r2SCAN+rVV10 predicts that a surface Ru atom (bonded to 9 Ru, and to O of the adsorbate; 1.2 Å below the adsorbate-free surface's top heavy atom) beside intact adsorbed acetone on Ru(0001), with a quarter layer of O in hcp hollows (2×2) (coverage 0.99 per nm²) has a length of the shortest ruthenium–ruthenium bond of 2.58 angstrom, a d_max(Ru–Ru) of 2.73 angstrom and a d(Ru–O_ads) of 2.11 angstrom.